Computed values

the aqueous oxidation of the Si-Si bond of SiH-Si under the dimer of a nine-atom cage cut from Si(100) and capped with H (a cluster model of silicon) by HO2⁻ (3 further explicit waters, etchant at 1 mol/L, multistep oxidation) was studied in r2SCAN-D4/SMD//B3LYP-D4 (remark: this method missed its lab check), where its Gibbs energy of activation at 25 °C taken as the largest increase from the reactants or any preceding minimum equals 28.3 kJ mol⁻¹ and its log10 k (Eyring, per bond, k in s⁻¹, 25 °C, 1 M etchant) equals 7.8. Within r2SCAN-D4/SMD//B3LYP-D4, the aqueous cleavage of the Hf-O bond of Hf(OH)3-OY(OH)2(H2O) (a cluster model of doped or mixed HfO2) by F⁻ (3 added explicit waters, c(etchant) = 1 mol/L, via initial addition of the new group to the metal) (remark: this method missed its lab check; the metal has fewer neighbors than in many solids, so may react far more easily than its film; the metal may hold too few waters; ωB97M-V's barriers on metals are below measured ones; forms with a further bridge, which can be much lower, were left out) is found to have a Gibbs energy of activation at 25 °C taken as the largest increase from the reactants or any preceding minimum of 51.6 kJ mol⁻¹ and a log10 k (Eyring, per bond, k in s⁻¹, 25 °C, 1 M etchant) of 3.8. Within ωB97M-V/SMD//B3LYP-D4, the aqueous cleavage of the Ga-O bond of Ga(OH)2(H2O)-OSn(OH)3 (a cluster model of an oxide of In, Ga, Zn or Sn, such as IGZO or ITO) by HCl (3 further explicit waters, etchant at 1 mol/L, its parts already together, a path on which the metal first binds the new group) (remark: this method missed its lab check; the vibrations don't confirm a saddle; the metal has fewer neighbors than in many solids, so may react far more easily than its film; the metal may hold too few waters; ωB97M-V's barriers on metals are below measured ones; forms with a further bridge, which can be much lower, were left out) is found to have a Gibbs energy of activation at 25 °C taken as the largest increase from the reactants or any preceding minimum of 22.5 kJ mol⁻¹ and a log10 of the Eyring rate constant per bond (s⁻¹) at 25 °C and 1 M preassociated etchant of 8.8. Within PBE0-D3(BJ)/SMD//B3LYP-D4, the aqueous cleavage of the Ge-O bond of Ge(OH)F2-OGe(OH)3 (a cluster model of GeO2) by F⁻ (3 further explicit waters, etchant at 1 mol/L, associative path) (remark: this method missed its lab check) is found to have a Gibbs energy of activation at 25 °C taken as the largest increase from the reactants or any preceding minimum of 25.7 kJ mol⁻¹ and a log10 k (Eyring, per bond, k in s⁻¹, 25 °C, 1 M etchant) of 8.3.